r2SCAN+rVV10 gives WF6 adsorbed on a full inhibitor layer of bis(dimethylamino)dimethylsilane (bound by SiMe2(NMe2)2 → SiC4H12N* + C2H6N*; 1.3 per nm²), less one molecule per cell, on bare W(110) (1.48 nm² cell) (remark: not checked against measurements) an adsorption energy for molecular (undissociated) adsorption, negative if favorable of -2.96 eV.

ωB97M-V//r2SCAN+rVV10 predicts that trihydrido(trimethylamine)aluminium adsorbed on a full inhibitor layer of (dimethylamino)trimethylsilane (bound by SiMe3(NMe2) + H* → SiC3H9* + C2H7N; 2.8 per nm²) on a-SiO<sub>2</sub> slab with 4.1 surface OH per nm² (1.45 nm² cell) (remark: not checked against measurements; one patch of a glass that a learned potential made; the slab has a lower form) has an adsorption energy for molecular (undissociated) adsorption, negative if favorable of -0.51 eV.

ωB97M-V//r2SCAN+rVV10 predicts that bis(cyclopentadienyl)ruthenium adsorbed on clean amorphous Al<sub>2</sub>O<sub>3</sub> (1.11 nm² cell) (remark: not checked against measurements; includes a rearrangement of the surface; one patch of a glass that a learned potential made) has an adsorption energy for molecular (undissociated) adsorption, negative if favorable of -1.30 eV.

r2SCAN+rVV10 predicts that (cyclopentadienyl)tris(dimethylamido)hafnium adsorbed on bare NiAl(110) surface (0.92 nm² cell) (remark: not checked against measurements; crowded by its periodic images) has an adsorption energy for molecular (undissociated) adsorption, negative if favorable of -1.46 eV.

r2SCAN+rVV10 gives (cyclopentadienyl)tris(dimethylamido)hafnium adsorbed on fluorine-terminated TiN(111) with fluorine on every site that the next nitrogen layer would occupy (0.93 nm² cell) (remark: not checked against measurements) an adsorption energy for molecular (undissociated) adsorption, negative if favorable of -0.74 eV.

rev-vdW-DF2//r2SCAN+rVV10 gives (ethylcyclopentadienyl)(pyrrolyl)ruthenium adsorbed on a full inhibitor layer of butanethiol (bound by BuSH → C4H9S* + ½ H2; 6.1 per nm²), less one molecule per cell, on bare (111) face of copper (1.48 nm² cell) (remark: not checked against measurements) an adsorption energy for molecular (undissociated) adsorption, negative if favorable of -0.54 eV.

r2SCAN+rVV10 gives HfCl4 adsorbed on a full inhibitor layer of butyl(dimethylamino)dimethylsilane (bound by SiMe2(nBu)(NMe2) → SiC8H20N* + ½ H2; 1.9 per nm²), less one molecule per cell, on bare (0001) face of ruthenium (1.57 nm² cell) (remark: not checked against measurements) an adsorption energy for molecular (undissociated) adsorption, negative if favorable of -3.36 eV.

HSE06-D3(BJ)//r2SCAN+rVV10 predicts that HfCl4 adsorbed on a full inhibitor layer of hexafluoroacetylacetone (enol) (bound by Hhfac + OH* → C5HO2F6* + H2O; 2.5 per nm²), less one molecule per cell, on a-HfO<sub>2</sub> slab with 6.7 surface OH per nm² (1.19 nm² cell) (remark: not checked against measurements; includes a rearrangement of the surface; one patch of a glass that a learned potential made; the reference layer relaxed to a lower form) has an adsorption energy for molecular (undissociated) adsorption, negative if favorable of -1.64 eV.

rev-vdW-DF2//r2SCAN+rVV10 predicts that tetrakis(dimethylamido)hafnium adsorbed on a full inhibitor layer of pinacolborane (bound by HBpin + H* → BC6H12O2* + H2; 1.7 per nm²) on amorphous Si<sub>3</sub>N<sub>4</sub> with surface densities of 4.3 NH<sub>2</sub> and 4.3 NH per nm² (1.16 nm² cell) (remark: not checked against measurements; one patch of a glass that a learned potential made; the slab has a lower form) has an adsorption energy for molecular (undissociated) adsorption, negative if favorable of -0.75 eV.

HSE06-D3(BJ)//r2SCAN+rVV10 predicts that MoO2Cl2 adsorbed on a full inhibitor layer of bis(dimethylamino)dimethylsilane (bound by SiMe2(NMe2)2 + H* → SiC4H12N* + C2H7N; 2.0 per nm²), less one molecule per cell, on amorphous MoO3 with 4.1 OH per nm² (a model of molybdenum's native oxide) (1.46 nm² cell) (remark: not checked against measurements; one patch of a glass that a learned potential made) has an adsorption energy for molecular (undissociated) adsorption, negative if favorable of -0.83 eV.

r2SCAN+rVV10 gives MoO2Cl2 adsorbed on a full inhibitor layer of acetylacetone (enol) (bound by Hacac + OH* → C5H7O2* + H2O; 2.8 per nm²) on native oxide of Co metal (wurtzite CoO(0001) model, 5.7 bridging OH groups per nm²) (1.40 nm² cell) (remark: not checked against measurements; includes a rearrangement of the surface) an adsorption energy for molecular (undissociated) adsorption, negative if favorable of -2.55 eV.

optB88-vdW//r2SCAN+rVV10 predicts that MoO2Cl2 adsorbed on Si(100)(2×1) saturated with one NH<sub>2</sub>/H pair per dimer (all NH<sub>2</sub> on one side of the row) (1.18 nm² cell) (remark: not checked against measurements) has an adsorption energy for molecular (undissociated) adsorption, negative if favorable of -1.22 eV.

r2SCAN+rVV10 gives bis(ethylcyclopentadienyl)ruthenium adsorbed on a full inhibitor layer of 3-hexyne (bound by hexyne + H* → C6H11*; 2.8 per nm²), less one molecule per cell, on Cu<sub>2</sub>O(100) with 5.6 bridging OH/nm² (model of native copper oxide) (1.43 nm² cell) (remark: not checked against measurements) an adsorption energy for molecular (undissociated) adsorption, negative if favorable of -1.09 eV.

optB88-vdW//r2SCAN+rVV10 gives dicobalt hexacarbonyl tert-butylacetylene adsorbed on bare (0001) face of cobalt (1.47 nm² cell) (remark: not checked against measurements) an adsorption energy for molecular (undissociated) adsorption, negative if favorable of -4.00 eV.